Simulation summary

Within r²SCAN, W7In8Se14S8 (R3, No. 146) is found to have a ΔHf of -0.72 eV/atom.

Within r²SCAN, Bi2W6Ta7Na (P4/mmm, No. 123) is found to have a ΔHf of -0.05 eV/atom.

Sn3Te (P4/mmm, No. 123) was studied in r2SCAN+rVV10, where its ΔHf equals -0.07 eV/atom.

Within r²SCAN, Zr5ScN6 (C2/m, No. 12) is found to have a ΔHf of -2.00 eV/atom.

Within r2SCAN+rVV10, HfLu3K3RbO7N (Pmn21, No. 31) is found to have a ΔHf of -2.83 eV/atom.

Measurements on SrO2 (I4/mmm) find a formation enthalpy of -153.6 kcal/mol (298 K). SrO2 (I4/mmm) was studied in r²SCAN, where its ΔHf equals -2.09 eV/atom.

Within r2SCAN+rVV10, NH4C2HO4N6 (P21/c, No. 14) is found to have a ΔHf of -0.16 eV/atom.

Hg2(OH)F3·H2O (P21/m) was studied in r2SCAN+rVV10, where its ΔHf equals -1.25 eV/atom.

Within r²SCAN, BeSrGeO4 (P63, No. 173) is found to have a ΔHf of -2.63 eV/atom.

Within r2SCAN+rVV10, TaCu3Te4 (P3m1, No. 156) is found to have a ΔHf of -0.10 eV/atom.

Within r²SCAN, Mo3Nb3In2O12 (Pmm2, No. 25) is found to have a ΔHf of -2.15 eV/atom.

Within r²SCAN, Be2GeSiAs4 (I-4) is found to have a ΔHf of -0.27 eV/atom.

Within r²SCAN, CoSc2Ge6 (C2/m, No. 12) is found to have a ΔHf of -0.43 eV/atom.

TiAl8Li8O18 (C2/m, No. 12) was studied in r²SCAN, where its ΔHf equals -2.97 eV/atom.

Within SCAN, Ba4Sb2O (Pcca, No. 54) is found to have a ΔHf of -1.65 eV/atom.

Within r2SCAN+rVV10, TaSe3 (P21/m, No. 11) is found to have a ΔHf of -0.75 eV/atom.